amorphous InGaZnO4 of low density (5.24 g/cm³), O atom (neighbours Zn at 1.85 Å (which has 3 O), Ga at 1.90 Å (5 O), Ga at 1.95 Å (4 O); 3.53 Å from the defect) at an O vacancy (charge 0; the missing O was bonded to 1 In, 1 Ga and 1 Zn; nearest metals Ga at 1.5 Å, In at 1.9 Å, Zn at 3.0 Å, Zn at 3.4 Å and Zn at 3.7 Å) | LAK on r2SCAN geometries (remark: such values missed their lab check; a learned potential made the glass) | oxygen-17 quadrupolar coupling C_Q 5.47 MHz | electric-field-gradient (EFG) asymmetry η 0.12
Cu [Fm-3m], Ru-S pair (Ru on Cu's site and S on Cu's site), 108-site supercell, 3.80 Å apart, on lattice sites 3.57 Å apart, sharing 4 host neighbours | DFT-r2SCAN (remark: this method missed its lab check on indium's pairs in Cu and Ag) | binding energy (positive for attraction) -0.083 eV
monoclinic HfO2, complex formed by silicon replacing hafnium and the hydrogen interstitial, charge +1, C1 symmetry, local vibrational mode: the highest of 6, mainly a stretch of O-H | DFT-r2SCAN (remark: rough, as the stretch pulls hard on its neighbours) | harmonic vibrational wavenumber 3278 cm⁻¹ | harmonic frequency with the defect's H replaced by D 2390 cm⁻¹ | harmonic LVM frequency with one ¹⁶O located 0.99 Å from the defect H replaced by ¹⁸O 3267 cm⁻¹
W(110), with half a layer of O in threefold hollows (2×1), band of the antisymmetric W-O stretch of O bonded to three W (the higher in wavenumber of 2 such; 8 modes per cell), 1.1 nm² cell | r2SCAN+rVV10 (remark: such values missed their lab check in r2SCAN+rVV10) | lowest harmonic normal-mode frequency within the band 429 cm⁻¹ | max. harmonic freq. in the band 464 cm⁻¹
gaseous tris(dimethylamido)aluminium dimer ([Al(NMe2)3]2), C atom (bonded to 3 H and N; C-N 1.44 Å; one of 8 alike), isolated molecule | PBEsol ΔSCF on r2SCAN+rVV10 geometries (remark: its lab check passed, but lacked some of these elements) | C 1s core-electron binding energy (CEBE) relative to vacuum after calibration to a single measured line 290.78 eV | C 1s CLS relative to C coordinated to 4 H in an isolated CH4 molecule -0.06 eV
gaseous CH2CH2SH | ωB97M-V//ωB97X-D3(BJ) (remark: not checked against measurements) | IE_ad (rearranged cation structure) 6.64 eV
[RhCl(PF3)2]2 + O2 thermal ALD of Rh on an Rh(111) substrate, doses: 10 Pa for 2 s then 100 Pa for 10 s, with 5 s purges | a mean-field microkinetic model on optB88-vdW//rev-vdW-DF2 (worse than guessing on published processes) (remark: this model missed its lab check; no growth of Rh, with solid RhO2 favoured; that may be false, as this functional puts deposition too far uphill) | net number of Rh atoms deposited per unit area per cycle at 200 °C 0.00 atoms/nm² | net number of Rh atoms deposited per unit area per cycle at 300 °C 0.00 atoms/nm² | net number of Rh atoms deposited per unit area per cycle at 400 °C 0.00 atoms/nm²
AlN(10-10), with one NH2 on each top Al and one H on each top N, reaction N-H* + GaMe3 → N-GaMe2* + CH4 (first ligand exchange), 0.93 nm² cell | r2SCAN+rVV10 | Ga–N interatomic distance for the new bond in the product structure 1.85 Å
Si0.5Ge0.5(100), with OH on each dimer's Si and H on its Ge, on alternate sides of the row, C atom (in C2H6In; bonded to 3 H and In; one of 2 alike) of reacted InMe3 (split into C2H6In (on Ge and O) and CH3 (on Si)), coverage 0.82 per nm² | r2SCAN ΔSCF on r2SCAN+rVV10 geometries (remark: its lab check passed, but had no case like this; one random arrangement of the alloy; other products may be lower) | C 1s core-electron binding energy (CEBE) from the adsorbate-free substrate's vacuum level on a scale anchored to one measured line 287.93 eV
gaseous LaI3, name: lanthanum triiodide | ωB97M-V//ωB97X-D3(BJ) (remark: not checked against measurements; probably a little low, as the bonds to iodine come out too short) | vertical electron affinity EA_v 1.61 eV | vertical electron detachment energy of the anion 1.80 eV
Hf(HCl)NCl2(a) → HfNCl2(a) + HCl(a), HfN(100), Hf/N termination | RPBE//rev-vdW-DF2 (remark: freeing the products takes more than this barrier; a reactant or product has no intact minimum) | intrinsic activation energy of the surface step, from the adsorbed reactant 0.00 eV
polar o-HfO2 with 3.12% of the cations replaced by Ce, stress-free, one quasi-random Hf31CeO64 cell | r2SCAN+rVV10 | effective coordination number (ECN) of Ce 6.7 | average first-shell bond length of Ce 2.256 Å | effective coordination number (ECN) of Hf 6.8 | average first-shell bond length of Hf 2.133 Å | effective coordination number (ECN) of O 3.4 | average first-shell bond length of O 2.134 Å
precursor complex for gas-phase conversion of MoCl5 and Si(OCH3)(OSiH3)3 into Mo(CH3O)Cl4 and SiCl(OSiH3)3, doublet; second reactant: a molecular model of a methoxy group; surface modeled: silica | PW6B95-D3(BJ)//ωB97X-D3(BJ) (remark: not checked against measurements) | H − H(separated reactants) at 298 K -73.5 kJ/mol
decomposition of surface-bound CH3O to surface-bound HCHO and hydrogen adatom on Ni(111) | harmonic transition-state theory on optB88-vdW//rev-vdW-DF2 (remark: the same calculation in rev-vdW-DF2 missed its lab check on barriers) | log10(k_1/s⁻¹), forward step, T = 200 °C 4.1 | log10(k_1/s⁻¹), forward step, T = 300 °C 5.7 | log10(k_1/s⁻¹), forward step, T = 400 °C 6.8 | log10 of the reverse rate constant in s⁻¹ at 300 °C, per site at unit coverages 7.6
gaseous Ag(PF3), name: (trifluorophosphine)silver | binary-encounter-Bethe (BEB) theory on Hartree-Fock orbitals with an ωB97M-V threshold (remark: not checked against measurements; Hartree-Fock's electronic state may differ from DFT's) | k_ion (Maxwellian electrons, k_BT = 2 eV) 9e-16 m³/s | k_ion (Maxwellian electrons, k_BT = 3 eV) 3.9e-15 m³/s | k_ion (Maxwellian electrons, k_BT = 5 eV) 1.6e-14 m³/s | k_ion (Maxwellian electrons, k_BT = 10 eV) 6.8e-14 m³/s
aqueous cleavage of the Si-O bond of Si(CH(CH3)2)(OH)2-OSiH3 (a cluster model of a low-k film or a silane's monolayer) by HF with H3O⁺, 3 further explicit waters, etchant at 1 mol/L, its parts already together, an alternative to the lowest path found, associative path | r2SCAN-D4/SMD//B3LYP-D4 (remark: this method missed its lab check) | Δ‡G at 25 °C (greatest increase from the reactants or any preceding local minimum) 67.9 kJ/mol
Pt_Ti in TiSi2(111) (C54 phase, Si-terminated, site depth 4.7 Å), axes a < b < c | rev-vdW-DF2 (remark: this method missed its lab check on pure metals; the clean surface is partly reconstructed) | ΔE_sub (Pt from Pt(s), Ti to Ti(s)) 1.43 eV
Ru [P63/mmc, No. 194], interstitial hydrogen at a coherent (10-12) twin boundary | PBEsol on r2SCAN geometries (remark: not checked against measurements) | minimum segregation energy over the fault sites (E_seg < 0 when bound) -0.122 eV
O interstitial in amorphous In-Ga-Zn-O (In:Ga:Zn = 5:1:3), at a site where it rests at charge 0 as a peroxide ion, with O bonded to Zn at 1.97 Å, In at 2.35 Å, and O bonded to In at 2.11 Å, In at 2.16 Å | DFT-HSE06 (remark: a learned potential made the glass; not checked against measurements, and a related check on crystals missed; a single hole may be bound too weakly; one site in one model) | effective correlation energy U_eff -0.34 eV
amorphous SiO2 with 4.1 OH/nm², reaction [CHO2]* + HfCp(NMe2)3 → NMe2* + [CHO2]Hf(C5H5)(NMe2)2 (HfCp(NMe2)3 = (cyclopentadienyl)tris(dimethylamido)hafnium) at a full inhibitor layer of HCOOH (bound by HCOOH + OH* → CHO2* + H2O; 4.1 per nm²), less one molecule per cell,, 1.45 nm² cell, gas at 10 Pa | transition-state theory on optB88-vdW//r2SCAN+rVV10 (remark: not checked against measurements; from a constrained structure, not a true saddle; one patch of a glass that a learned potential made; the separated products may be too high; the slab has a lower form; with estimated vibrations) | log10(net TOF / s⁻¹) at 150 °C, without competing reactions -1.2 | log10(net TOF / s⁻¹) at 250 °C, without competing reactions -1.9 | log10(net TOF / s⁻¹) at 350 °C, without competing reactions -2.4
Au [Fm-3m, No. 225], substitutional cobalt | RPBE | Co defect site moment along the supercell's total magnetic moment 2.02 μB
the gas-phase ion-pair formation e⁻ + TaEtCl → TaEt⁺ (rearranged) + Cl⁻ + e⁻ | CCSD(T)//ωB97X-D3(BJ) (remark: not checked against measurements; a ground state's spin is unsure; spin-contaminated) | thermodynamic threshold energy at 0 K 8.33 eV
TiN(001)/m-ZrO2(010)/TiN(001) stack with 5.5 extra O atoms per nm², O atom (bonded to 1 H at 0.97 Å, 1 Ti at 2.06 Å and 1 Zr at 2.12 Å; bonded to the added H; 1.9 Å into the monoclinic ZrO2(010) from the electrode's outer plane) at interstitial H (2.0 Å into the monoclinic ZrO2(010) from the electrode's outer plane) in a stack | PBEsol ΔSCF on r2SCAN geometries (remark: atoms' shifts narrowly missed their lab check; one small model of the interface) | O 1s core-level shift relative to the same atom in the defect-free structure 1.74 eV | initial-state part of the defect-induced O 1s BE shift (same atom, with vs. without the defect) 0.67 eV | final-state term of ΔE_B(O 1s) relative to the same atom in the defect-free model 1.07 eV
clean Co(0001) surface, reaction [C4H9S]* + HfCl4 → Cl* + [C4H9S]HfCl3 at a full inhibitor layer of butanethiol (bound by BuSH → C4H9S* + ½ H2; 6.1 per nm²), 1.47 nm² cell | rev-vdW-DF2//r2SCAN+rVV10 (remark: not checked against measurements; the separated products may be too high) | reaction energy from the separated reactants to the separated products 1.02 eV
e + SnBrI3 → Br + SnI3+ + 2e (dissociative ionization, gas phase) | CCSD(T)//ωB97X-D3(BJ) (remark: not checked against measurements) | thermodynamic threshold energy at 0 K 10.51 eV
isolated Cu adatom on O-terminated TiN(111) (a full O monolayer in place of the next N layer) | transition-state theory on RPBE with r2SCAN+rVV10's prefactor (remark: the same calculation in r2SCAN+rVV10 missed its lab check on barriers; an idealized termination; only a scale, as the barrier is under 3 kT) | jump rate per path along the easiest diffusion direction at 25 °C 2.7e+11 s⁻¹ | jump rate per path along the easiest diffusion direction at 100 °C 4.1e+11 s⁻¹ | jump rate per path along the easiest diffusion direction at 250 °C 6.6e+11 s⁻¹ | jump rate per path along the easiest diffusion direction at 400 °C 8.6e+11 s⁻¹
Al3Sc [Pm-3m], interstitial C, under 1 bar each of CH4 and H2, if no compound forms | PBEsol on rescaled r2SCAN geometries (remark: not checked against measurements) | log₁₀ c_eq (dissolved C atoms per host atom, T = 100 °C) -21.5 | log₁₀ c_eq (dissolved C atoms per host atom, T = 400 °C) -9.7 | log₁₀ c_eq (dissolved C atoms per host atom, T = 800 °C) -4.0
gaseous Co(SiH3)⁻, quartet, anion of: (silyl)cobalt | ωB97M-V//ωB97X-D3(BJ) (remark: the doublet is spin-contaminated, so the true gap may differ much; a ground state's spin is unsure) | doublet-state electronic energy with respect to the quartet state 0.03 eV
gas-phase ligand substitution of the iridium acetylacetonate complex Ir(acac)(CO)2 with SiCl4 yielding IrCl(CO)2 and SiCl3OC(CH3)(CHC(CH3)(O)), acac: acetylacetonate | PBE0-D3(BJ)//ωB97X-D3(BJ) (remark: not checked against measurements) | enthalpy of the singlet transition state for step 2 of 2 relative to the separated reactants at 298 K 50.4 kJ/mol
a shorted capacitor of polar (Pca21) HfO2 (001) between RuAl(110) electrodes, 8 cation planes thick, CsCl-type RuAl strained to fit the film, abrupt single-domain model, polarization counted from cubic fluorite, at the interface that the polarization points toward | r2SCAN+rVV10 (remark: not checked against measurements) | surface density of contacts between the film's O and the electrode's Al 3.8 per nm² | shortest O(film)–Al(electrode) distance 1.97 Å | average O(film)–Al(electrode) bond length 2.01 Å | surface density of contacts between the film's O and the electrode's Ru 6.4 per nm² | shortest O(film)–Ru(electrode) distance 2.14 Å | average O(film)–Ru(electrode) bond length 2.26 Å
tetragonal (P42/nmc) Hf0.5Zr0.5O2 with Mg on 3.12% of the cation sites and compensating vacancies on 1.56% of the O sites, clamped to the polar phase's (001) plane at -2% biaxial strain, in its own lowest orientation, one quasi-random Zr16Hf15MgO63 cell | r2SCAN+rVV10 | effective coordination number (ECN) of O 3.3 | average first-shell bond length of O 2.136 Å
H-terminated Si(110) (one H per top-layer Si atom), reaction aniline → NHPh* + H* (by N-H scission, opening one of the surface's Si-Si bonds), 1.25 nm² cell, gas at 10 Pa | transition-state theory on HSE06-D3(BJ)//r2SCAN+rVV10 (remark: r2SCAN+rVV10 missed its lab check on sticking probabilities; the product can fall back, so it assumes a further step that takes 1 s) | log10(net TOF / s⁻¹) at 150 °C, without competing reactions -12.8 | log10(net TOF / s⁻¹) at 250 °C, without competing reactions -12.6 | log10(net TOF / s⁻¹) at 350 °C, without competing reactions -12.7 | log10(net TOF / s⁻¹) at 450 °C, without competing reactions -12.8